Calculated properties

LDA run on In2Se [P-3m1], biaxially strained by -1% in the (11-20) plane finished: minimum optical phonon frequency ω_min at the Γ point (imaginary modes negative) = 92.49 cm^-1